Calculated properties

At the r2SCAN level, PrV2O6(IO3) [Pbcm] (at 600 K) shows an a-axis phonon thermal conductivity κ_ph of 1.1 W/mK, a lattice contribution to the b-axis thermal conductivity of 0.91 W/mK and a κ_L along c of 2.0 W/mK.
According to r2SCAN, NdGa3(BO3)4 [R32] (at 300 K) has an a-axis phonon thermal conductivity κ_ph of 4.7 W/mK, a lattice contribution to the b-axis thermal conductivity of 4.7 W/mK and a κ_L along c of 5.6 W/mK.
At the r2SCAN+U level, CrFeMgO4 [P4_122] (at 600 K) shows a lattice heat conductivity of 12 W/mK, a lattice thermal conductivity without isotope scattering of 12 W/mK, a lattice contribution to the thermal conductivity with 100 nm grains of 6.6 W/mK, a phonon thermal diffusivity of 3.3 mm²/s, a heat capacity at constant volume (C_v) of 3.60 MJ/(m³ K) and an anharmonic phonon line width in % of frequency (heat-capacity-weighted average) of 2.3.
At the r2SCAN level, F6MgSrZn [P-31c] (at 300 K) shows an a-axis phonon thermal conductivity κ_ph of 3.9 W/mK, a lattice contribution to the b-axis thermal conductivity of 3.9 W/mK and a κ_L along c of 3.1 W/mK.
According to r2SCAN, AlLa2O6Sc [P2_1/c] (at 300 K) has a lattice heat conductivity of 4.8 W/mK, a lattice thermal conductivity without isotope scattering of 4.8 W/mK, a lattice contribution to the thermal conductivity with 100 nm grains of 3.4 W/mK, a phonon thermal diffusivity of 1.8 mm²/s, a heat capacity at constant volume (C_v) of 2.68 MJ/(m³ K) and an anharmonic phonon line width in % of frequency (heat-capacity-weighted average) of 2.4.
According to r2SCAN, F4PbPd [I4/mcm] (at 300 K) has a lattice heat conductivity of 1.9 W/mK, a lattice thermal conductivity without isotope scattering of 1.9 W/mK, a lattice contribution to the thermal conductivity with 100 nm grains of 1.6 W/mK, a phonon thermal diffusivity of 0.81 mm²/s, a heat capacity at constant volume (C_v) of 2.36 MJ/(m³ K) and an anharmonic phonon line width in % of frequency (heat-capacity-weighted average) of 5.8.
According to r2SCAN, Ba2O6RuSc [Fm-3m] (at 300 K) has a lattice heat conductivity of 9.5 W/mK, a lattice thermal conductivity without isotope scattering of 9.6 W/mK, a lattice contribution to the thermal conductivity with 100 nm grains of 5.5 W/mK, a phonon thermal diffusivity of 3.8 mm²/s, a heat capacity at constant volume (C_v) of 2.50 MJ/(m³ K) and an anharmonic phonon line width in % of frequency (heat-capacity-weighted average) of 1.7.
According to r2SCAN+U, B2MgMnO5 [P-1] (at 600 K) has an a-axis phonon thermal conductivity κ_ph of 3.2 W/mK, a lattice contribution to the b-axis thermal conductivity of 2.8 W/mK and a κ_L along c of 2.6 W/mK.
According to r2SCAN, Al4BaO7 [Pmn2_1] (at 300 K) has an a-axis phonon thermal conductivity κ_ph of 1.6 W/mK, a lattice contribution to the b-axis thermal conductivity of 2.9 W/mK and a κ_L along c of 3.2 W/mK.
According to r2SCAN+rVV10, Ba7Br2Cl12 [P-6] (at 300 K) has a lattice heat conductivity of 0.45 W/mK, a lattice thermal conductivity without isotope scattering of 0.45 W/mK, a lattice contribution to the thermal conductivity with 100 nm grains of 0.42 W/mK, a phonon thermal diffusivity of 0.34 mm²/s, a heat capacity at constant volume (C_v) of 1.33 MJ/(m³ K) and an anharmonic phonon line width in % of frequency (heat-capacity-weighted average) of 7.0.
According to r2SCAN, CaAu2F8 [P4/mcc] (at 300 K) has an a-axis phonon thermal conductivity κ_ph of 1.3 W/mK, a lattice contribution to the b-axis thermal conductivity of 1.3 W/mK and a κ_L along c of 2.0 W/mK.
According to r2SCAN, Na2ZnGe2S6 [Cc] (at 300 K) has a lattice heat conductivity of 0.69 W/mK, a lattice thermal conductivity without isotope scattering of 0.70 W/mK, a lattice contribution to the thermal conductivity with 100 nm grains of 0.60 W/mK, a phonon thermal diffusivity of 0.43 mm²/s, a heat capacity at constant volume (C_v) of 1.60 MJ/(m³ K) and an anharmonic phonon line width in % of frequency (heat-capacity-weighted average) of 5.7.